Calculated properties

| formula | space group | theory | remark | electron effective mass m* [m_e] |
|---|---|---|---|---|
| BaAu2SiSe4 | I222 | PBEsol | - | 0.25 |
| ZnGa2STe2Se | P1 | r2SCAN | - | 0.23 |
| BaPbTe2 | R-3m | rSCAN | - | 0.24 |
| ScIn2S4Br | C2/m | r2SCAN | - | 0.53 |
| CaCd2ZnTe4 | R3m | AM05 | - | 0.11 |
| MgLu2SiO6 | R-3 | LMBJ | - | 0.49 |
| PdP2S6 | Pmna | PBEsol | - | 1.31 |
| Ba3SSe2 | P-3m1 | LDA | - | 0.38 |
| MgCdSeTe | I2_12_12_1 | PBEsol | - | 0.13 |
| ScSb3Se2Te4 | R3m | rVV10 | doubtful: the gap is so narrow that the bands may be inverted | 0.23 |
| Bi2Se2ICl | Cm | r2SCAN+D3(BJ)-ATM | - | 0.39 |
| GaBiCl6 | P312 | mTASK | - | 1.95 |